{"formula": "Sn₃WS₃Se₅", "sg": "P3m1", "xc": "HSE03", "calculated band gap [eV]": 0.0}
{"formula": "WTaCSi", "sg": "R3m", "xc": "GGA-PBE", "density ρ [g/cm³]": 12.29, "nearest-neighbor distance averaged over all atoms [Å]": 2.280, "a-axis lattice constant [Å]": 3.107, "unit cell dimension c [Å]": 19.64, "average distance from the W site to its 3 nearest neighbors [Å]": 2.113}
{"formula": "GaInTe₂", "sg": "P-6m2", "xc": "r²SCAN+D4", "remark": "doubtful: it includes the strain energy of another functional's geometry", "E_form [eV/atom]": -0.4}
{"formula": "SnCs₂BrClI₄", "sg": "I4mm", "case": "under biaxial strain of -1.5% in the (001) plane", "xc": "r²SCAN", "average volume per atom [A^3/atom]": 42}
{"formula": "Pb₄P₂S₅Te₂", "sg": "R-3m", "xc": "HSE", "calculated band gap [eV]": 0.4}
{"formula": "W2Sn2S3Se5", "sg": "P3m1", "case": "at 2 GPa", "xc": "PBE+D3(BJ)", "average volume per atom [A^3/atom]": 20}
{"formula": "CaSc2Ge2", "sg": "P4mm", "xc": "HSE", "calculated minimum direct energy gap [eV]": 1.076}
{"formula": "cubic tripotassium bismuthide", "sg": "Fm-3m", "xc": "PBE0", "calculated band gap [eV]": 1.4}